With PBEsol, we obtain for a (11-20)-oriented trigonal InGaSbAs surface in P3m1 (film 4.4 angstroms in thickness) (remark: doubtful: it includes the strain energy of another functional's geometry) a specific surface energy of 0.42 J/m².

With r2SCAN, we obtain for a (110)-oriented tetragonal SnPbS2 surface in P4/mmm (film 8.7 angstroms in thickness) (remark: doubtful: it includes the strain energy of another functional's geometry) a specific surface energy of 0.29 J/m².

Calculations on the (110) surface of TiCo in Pm-3m (6.2 Å film) with PET-OMat-S (machine-learned potential) yield a specific surface energy of 1.76 J/m².

With rSCAN, we obtain for the (100) surface of RuSeTe in Pmn21 (9.9 Å film) (remark: doubtful: it includes the strain energy of another functional's geometry) a specific surface energy of 1.17 J/m².

With PBEsol, we obtain for the (100) surface of Ta2Ga3 in P4/m (9.5 Å film) a specific surface energy of 2.01 J/m².

Calculations on a (010)-oriented monoclinic BiSbTe4 surface in C2/m (film 6.9 angstroms in thickness) with PET-OMAD-S (machine-learned potential) yield a specific surface energy of 0.35 J/m².

With PBEsol, we obtain for a (010)-oriented orthorhombic HfZrO4 surface in Pmmn (film 7.2 angstroms in thickness) (remark: doubtful: it includes the strain energy of another functional's geometry) a specific surface energy of 1.10 J/m².

Calculations on the (100) surface of Ag2PdSn in Pmn21 (7.0 Å film) with PBEsol yield a specific surface energy of 0.95 J/m².

Experiment gives the (001) surface of KCl (Fm-3m) a surface energy of 0.11 J/m² ((001) face, extrapolated to 0 K, cleavage or contact angle). With LDA, we obtain for a (001)-oriented KCl surface (film 12.5 angstroms in thickness) a specific surface energy of 0.19 J/m².

Measurements on Mo (Im-3m) find a mean surface energy of 1.96 J/m² (at melting point). With MEAM (force field), we obtain for a (001)-oriented Mo surface (film 7.9 angstroms in thickness) a specific surface energy of 2.94 J/m².

With PBE, we obtain for the (110) surface of zinc-blende AlAs in F-43m (6.1 Å film) a specific surface energy of 0.76 J/m².

Calculations on a (010)-oriented orthorhombic BaSrZn2O2S2 surface in Amm2 (film 5.8 angstroms in thickness) with PBE (remark: doubtful: it includes the strain energy of another functional's geometry) yield a specific surface energy of 0.86 J/m².

Calculations on a (001)-oriented orthorhombic Ti2VC3 surface in Immm (film 13.5 angstroms in thickness) with PET-OMat-S (machine-learned potential) yield a specific surface energy of 3.19 J/m².

With PBEsol, we obtain for a (010)-oriented monoclinic Ca2Si2As3Br3 surface in Cm (film 6.2 angstroms in thickness) a specific surface energy of 0.04 J/m².

Calculations on the (100) surface of WRuO4 in Cmmm (13.5 Å film) with PET-MAD-S 1.6 (machine-learned potential) yield a specific surface energy of 1.51 J/m².

Calculations on the (001) surface of Au4Ag in Immm (7.4 Å film) with PBEsol (remark: doubtful: it includes the strain energy of another functional's geometry) yield a specific surface energy of 1.20 J/m².

Calculations on a (110)-oriented tetragonal RhAl3 surface in P4/mmm (film 4.0 angstroms in thickness) with PBE yield a specific surface energy of 1.44 J/m².

With PET-OMat-S (machine-learned potential), we obtain for a (11-20)-oriented trigonal In2AlAs3 surface in P3m1 (film 6.3 angstroms in thickness) a specific surface energy of 0.52 J/m².

With PBEsol, we obtain for a (100)-oriented orthorhombic IrPtGe2 surface in Pmn21 (film 9.1 angstroms in thickness) a specific surface energy of 1.82 J/m².

With LDA, we obtain for a (010)-oriented orthorhombic TaV2W3 surface in Cmmm (film 4.4 angstroms in thickness) a specific surface energy of 3.22 J/m².

Calculations on a (010)-oriented orthorhombic HfZrSi2 surface in Pmc21 (film 10.6 angstroms in thickness) with SevenNet-0 (machine-learned potential) yield a specific surface energy of 2.11 J/m².

With WC, we obtain for the (100) surface of β-Ga2O3 in C2/m (18.2 Å film) (remark: doubtful: it includes the strain energy of another functional's geometry) a specific surface energy of 0.75 J/m².

With PET-MAD-S 1.6 (machine-learned potential), we obtain for a (110)-oriented rutile GeO2 surface in P42/mnm (film 9.4 angstroms in thickness) a specific surface energy of 1.23 J/m².

Calculations on a (0001)-oriented trigonal TiTa2 surface in P-3m1 (film 5.7 angstroms in thickness) with PBEsol yield a specific surface energy of 2.84 J/m².

Calculations on the (001) surface of LiAlO2 in P41212 (9.4 Å film) with MACE-MPA-0 (machine-learned potential) yield a specific surface energy of 1.54 J/m².

Calculations on a (001)-oriented tetragonal ZrTi4N5 surface in I4/m (film 8.6 angstroms in thickness) with PBEsol yield a specific surface energy of 1.48 J/m².

With LDA, we obtain for a (010)-oriented monoclinic NbWCN surface in Cm (film 7.3 angstroms in thickness) a specific surface energy of 3.77 J/m².

With PBEsol, we obtain for a (10-10)-oriented hexagonal InGa2P3 surface in P63mc (film 6.8 angstroms in thickness) a specific surface energy of 0.64 J/m².

Calculations on the (110) surface of NaH in Fm-3m (10.2 Å film) with PET-MAD-S 1.6 (machine-learned potential) yield a specific surface energy of 0.56 J/m².

With PET-MAD-S 1.6 (machine-learned potential), we obtain for the (11-20) surface of Pb5S3Te2 in R-3m (6.5 Å film) a specific surface energy of 0.55 J/m².

With PBEsol, we obtain for the (10-10) surface of wurtzite CdTe in P63mc (12.1 Å film) (remark: doubtful: it includes the strain energy of another functional's geometry) a specific surface energy of 0.31 J/m².

Calculations on the (100) surface of AgCuAl in C2/m (19.7 Å film) with PET-OMat-S (machine-learned potential) yield a specific surface energy of 1.11 J/m².